Simulation summary

According to r2SCAN, the Be–As complex (Beᵢ–As_{N}) in gallium(III) nitride (GaN) (charge +2, Cs symmetry, local vibrational mode: the 4th highest of 7, in a phonon gap) has a KE(defect Be)/KE(mode) of 0.47, a proportion of the vibrational mode's kinetic energy carried by an N neighbour 1.71 Å away from the Be of the defect (greatest share of 3 such neighbours) of 0.14, a KE(N)/KE(mode) for N at 1.71 Å from defect Be (2nd highest ratio of 3 such atoms) of 0.10, a fractional contribution to the mode's kinetic energy from the 3rd largest contributor of 3 nitrogen atoms 1.71 Å from the defect's beryllium of 0.09, a fraction of the mode's kinetic energy on a Ga atom 2.26 Å from the defect's Be atom of 0.07 and a fraction of the mode's kinetic energy on a Ga atom 2.58 Å from the defect's Be atom of 0.02.